Computed values

According to r²SCAN, the complex formed by substitutional P on the Si site and substitutional Al on the Si site (P_Si–Al_Si) in zircon (ZrSiO4) (q = 0) (remark: such values missed their lab check, which had only other elements) has an initial-state Zr 3d binding-energy shift from the perfect crystal (mean over 2 atoms 2.8 Å from the defect's centre) of -0.09 eV, an initial-state Zr 3d binding-energy shift from the perfect crystal (one atom 4.1 Å from the defect's centre, the lower in value of 2 sorts there) of -0.22 eV and an initial-state Zr 3d binding-energy shift from the perfect crystal (one atom 4.1 Å from the defect's centre, the higher in value of 2 sorts there) of 0.20 eV. At the r²SCAN level, the complex formed by a missing O atom and substitutional Nb on the Zr site (v_O–Nb_Zr) in monoclinic zirconia (defect charge +1, O site with CN = 3, host d(O–Zr) = 2.05–2.16 Å) (remark: such values missed their lab check, which had only other elements) shows an initial-state Zr 3d binding-energy shift from the perfect crystal (one atom 2.5 Å from the defect's centre) of 0.08 eV, an initial-state Zr 3d binding-energy shift from the perfect crystal (one atom 2.6 Å from the defect's centre) of 0.24 eV, an initial-state Zr 3d binding-energy shift from the perfect crystal (one atom 4.0 Å from the defect's centre) of 0.25 eV and an initial-state Zr 3d binding-energy shift from the perfect crystal (one atom 4.1 Å from the defect's centre) of 0.29 eV.